{"compound": "La2Ti2O7", "space_group": "C2/m", "system": "(110) surface, 5.8 Å film", "method": "vdW-DF-cx", "ionization energy [eV]": 5.79}
{"compound": "(112̄0) ZrSc₃ surface", "space_group": "P6̄m2", "system": "8.1 Å film", "method": "HISS", "remark": "doubtful: it includes the strain energy of another functional's geometry", "surface energy [J/m²]": 1.41}
{"compound": "Bi2OS2", "space_group": "Cmc21", "method": "DFT-PBEsol", "formation energy [eV per atom]": -0.69}
{"compound": "(101̄0) SnPd₂Sc surface", "space_group": "P6₃/mmc", "system": "7.7 Å film", "method": "DFT-PBEsol", "work function [eV]": 3.96}